With r2SCANh, we obtain for V₈IrY₇O₃₂ in I4̄ a density of 5.17 g/cm³ and an energy above competing phases of 98 meV/atom.

Calculations on the (110) surface of SrZnGe2 in Cmcm with DFT (r2SCAN) yield a surface energy of 0.69 J/m2.

With r2SCAN+rVV10, against HSE06's band edges, we obtain for aluminum in an interstitial position in realgar (tetraarsenic tetrasulfide) in P2₁/c a defect's donor level, below the conduction-band bottom of 1.28 eV, a defect's acceptor level, above the valence-band top of 1.09 eV and a defect's deepest level, from the nearer band edge of 1.09 eV.

With r2SCAN+rVV10, against HSE06's band edges, we obtain for sulfur in an interstitial position in Bi₄Ba₇O in C2/m a defect's acceptor level, above the valence-band top of 0.34 eV and a defect's deepest level, from the nearer band edge of 0.34 eV.

With HSE06+D3, we obtain for HgC₂S₂O₆F₆ in R3̄ a formation energy of -1.38 eV/atom.

With r2SCAN+rVV10, we obtain for Rb₂TeCl₄ in I4/mmm a volume of 32.9 Å³/atom.

With DFT (r2SCAN), we obtain for a (312̄)-oriented Sc₄Se₂S₃ surface in C2/m a surface energy of 0.52 J/m2.

Calculations on potassium hexabromohafnate (K₂HfBr₆) in Fm3̄m with r2SCAN+rVV10 yield a shear modulus of 9 GPa and a Young's modulus of 23 GPa.

With r2SCAN+rVV10, we obtain for Cs3ScV2O8 in P-3m1 a volume of 17.7 Å³/atom.

Calculations on a (001)-oriented Ti₃Te₂ surface in I4/mmm with r2SCAN+D4 yield a surface energy of 0.17 J/m2.

With DFT (r2SCAN), we obtain for selenium in an interstitial position in Zr₇O₈N₄ in P1 a volume that one added Se atom takes up of 19.4 Å³ and a change of the cell's net moment with one Se atom added of 0.00 μB.

With r2SCAN+rVV10, we obtain for the (010) surface of ZrCuSn in Pnma a surface energy of 1.77 J/m2.

Calculations on a (110)-oriented Zn₂HfGe surface in P4/mmm with DFT (r2SCAN) yield a surface energy of 1.28 J/m2.

With DFT (r2SCAN), we obtain for PdVTi₂ in P4₂/mmc a shear modulus of 57 GPa and a Young's modulus of 151 GPa.

With r2SCAN, harmonic, we obtain for Zn2Al2S5 in C2 a lowest optical phonon at Γ (negative if imaginary) by r2SCAN of 72 cm⁻¹, a highest phonon at Γ without the LO shift by r2SCAN of 481 cm⁻¹, a top of the phonon spectrum by r2SCAN of 505 cm⁻¹, a mean phonon frequency by r2SCAN of 255 cm⁻¹, a ratio of the lowest phonon gap's upper edge to its lower (1 if there is no gap) by r2SCAN of 1.12 and a zero-point energy by r2SCAN of 47.5 meV per atom.

Calculations on the (001) surface of BaTiN2 in P4/nmm with G₀W₀@r2SCAN, with the vacuum from r2SCAN yield an electron affinity by G0W0 of 0.51 eV.